Calculated properties

wurtzite Al0.75Sc0.25N with Zr on 6.25% of the cation sites and compensating vacancies on 2.08% of the cation sites, stress-free, one quasi-random Al32Sc12Zr3N48 cell by r2SCAN+rVV10 → average effective coordination number of Al 4.0, mean bond length around Al 1.902 Å, average effective coordination number of Sc 4.0, mean bond length around Sc 2.086 Å, average effective coordination number of Zr 4.5, mean bond length around Zr 2.104 Å
P21/c-phase Hf₀.₅Zr₀.₅O₂ with 6.25% of cation sites Al, 6.25% of cation sites Y and 3.12% of O sites vacant to compensate charge, unstressed, disorder represented by a single Hf₁₄Zr₁₄Al₂Y₂O₆₂ quasirandom cell by r2SCAN+rVV10 → average effective coordination number of Al 5.2, mean bond length around Al 1.913 Å, average effective coordination number of Hf 6.5, mean bond length around Hf 2.120 Å, average effective coordination number of Zr 6.5, mean bond length around Zr 2.129 Å
anatase cell of 16 TiO₂ units in which aluminum replaces 4 of the titanium atoms and 2 oxygen atoms are missing, most stable ordering identified (P-1), optimized at zero stress by r2SCAN+rVV10 (remark: not checked against measurements; a lower form of the anatase cell exists) → effective CN of Al atoms 4.9, greatest distance of any Al atom from its ideal site 0.32 Å, greatest distance of any O atom from its ideal site 1.17 Å
O-deficient, Al-doped monoclinic Hf₀.₅Zr₀.₅O₂ (P21/c), 12.5% of cation sites holding Al and 3.12% of O sites empty for charge neutrality, film constrained in plane to the (111) net of the polar phase, biaxially strained by -2%, own lowest-energy orientation, alloy modeled by one Hf₁₄Zr₁₄Al₄O₆₂ SQS by r2SCAN+rVV10 (remark: the monoclinic phase is strongly distorted) → average effective coordination number of Al 4.7, mean bond length around Al 1.843 Å, average effective coordination number of Hf 6.4, mean bond length around Hf 2.109 Å, average effective coordination number of Zr 6.1, mean bond length around Zr 2.112 Å